Simulation summary

a-Al₂O₃ on a-InGa₃Zn₂O₈, added Cl atom (bonded to 1 Zn at 2.36 Å, 1 Al at 2.52 Å and 1 Ga at 2.52 Å; 0.8 Å into the amorphous InGa3Zn2O8 from the interface) at an O vacancy with added Cl (charge +1; 0.8 Å into the amorphous InGa3Zn2O8 from the interface) in a stack by DFT-HSE06 (remark: one small model of the interface) -> IAO-derived net atomic charge q(Cl) in the ground state -0.31 e